Q: What does DFT-PBE give for palmierite-type Ba3(PO4)2?
A: The formation energy from the elements is -2.87 eV atom⁻¹.
In the lab, it shows a formation enthalpy of -998 kcal/mol (298 K).